* tetragonal Tl2SeBr6 (space group I4/m, #87): HSEsol enthalpy of formation -0.50 eV/atom
* tetragonal Al2Zn5S8 (space group I-4m2, #119): r2SCAN+rVV10 enthalpy of formation -1.05 eV/atom
* monoclinic BiSbTe3 (space group P2/m, #10): HSE06+D3 enthalpy of formation -0.19 eV/atom
* orthorhombic VZrP (space group Pnma, #62): r2SCAN enthalpy of formation -1.22 eV/atom